Formula & System & Functional & Remark & Ga 1s binding energy shift in the initial-state approximation, relative to the Ga mean in the pristine film [eV] & Ga 1s binding energy shift in the initial-state approximation, relative to the same atom without the defect [eV] \\
\hline
low-density amorphous InGaZnO$_{4}$ (5.24 g/cm³) & Ga atom (bonded to 4 O; 3.21 Å from the defect) at an O vacancy holding one H (charge -1; as H on metal; the missing O was bonded to 2 Ga and 1 Zn; nearest metals Ga at 2.0 Å, Ga at 2.2 Å, In at 2.6 Å, Zn at 2.6 Å and Ga at 3.3 Å) & r²SCAN & not checked against measurements; a learned potential made the glass; it may ionize in a larger cell; metals trap two of the electrons, and in HSE06 such forms are almost never as stable as charge +1; without the cell's charged background, about 0.2 eV higher per unit of positive charge; with the core hole its sign may differ & 0.03 & 0.20 \\